Simulation summary

We ran HSE06 on germanium diselenide in I4/mcm, no. 140 (remark: without LO-TO splitting) and found that its ω_max(Γ) is 276 1/cm.